Compound	Space group	Method	V/N [Å3/atom]
ZrNbGa4	Cmcm	DFT-r2SCAN	17